| formula | system | theory | remark | per-cell infrared absorption intensity for light polarized normal to the surface [km/mol] |
|---|---|---|---|---|
| OH-terminated α-cristobalite SiO2(101) with 4.9 single Si-OH groups per nm² | band of the Si-O stretch of OH bonded to Hf and Si (mixed with the torsion of OH bonded to Si; 2 modes per cell) at the reacting site before the step Hf-O-H* + AlMe3 → Hf-O-AlMe2* + CH4 (earlier: HfCl4 binds at O-H and loses Cl as HCl, then H2O replaces the grafted group's Cl with OH, releasing HCl (three times)), 1.6 nm² cell | r2SCAN+rVV10 | not checked against measurements | 31 |